Compound & Symmetry & Functional & Energy of mixing from PtAg4 and PtCd4 in the I4/m structure [meV/atom] \\
\hline
PtCd$_2$Ag$_2$ & No. 8 & RPA@r2SCAN & -60.11 \\